MACE-MPA-0 (machine-learned potential) predicts that BaZrCu in P4/nmm (remark: doubtful: it relaxed to a cell whose proportions differ from the given one's by over 8%) has a volume per atom of 29 A^3/atom.

r²SCAN+D3(BJ)-ATM gives Mg₂Y₂LuIn in P3̄m1 a volume per atom of 26 A^3/atom.

vdW-DF3-opt1 gives Mg₂As₂S₄BrCl in Cm a volume per atom of 21 A^3/atom.

DFT (LDA) gives MgHf₂In in Fm3̄m a volume per atom of 20 A^3/atom.

r²SCAN+D3(BJ) gives Al₄SeS₃ in Cm a volume per atom of 23 A^3/atom.

WC gives Ba₂SrCaSe₄ in P2/m a volume per atom of 31 A^3/atom.

MACE-MPA-0 (machine-learned potential) gives Zr₄C₃O in Pm3̄m a volume per atom of 13 A^3/atom.

r²SCAN+D3(BJ) gives Hf₂ZrMoN₄ in Pmmm a volume per atom of 11 A^3/atom.

DFT-r2SCAN gives Rb2SrPb2Se4 in C2/m a volume per atom of 35 A^3/atom.

SCAN+rVV10 predicts that Pt₂Pd₂Te₆SeS in Cm has a volume per atom of 22 A^3/atom.

DFT-PBEsol predicts that Sc₃GaInN₅ in Imm2 has a volume per atom of 11 A^3/atom.

PET-MAD-S 1.6 (machine-learned potential) gives Ca3AsBr3 in Pm-3m a volume per atom of 30 A^3/atom.